{"formula": "UPt2In", "sg": "No. 139", "case": "(001) plane strained biaxially by +3%", "xc": "GGA-PBEsol", "density of states within about 0.4 eV of the Fermi level [states/eV per atom]": 1.711, "largest spin moment on one atom [μB]": 1.518, "energy relative to the unstrained cell [meV/atom]": 19.59, "mean in-plane stress, positive in tension [GPa]": 5.332}